Within HSE06 hybrid DFT, N on O's site next to interstitial F in monoclinic HfO2 in P21/c (remark: N_O–F_i(+3) can rearrange into a lower defect; the host may rearrange around N_O–F_i(+3); N_O–F_i can rearrange into a lower defect) is found to have a total magnetic moment in charge state +3 of 1 μB.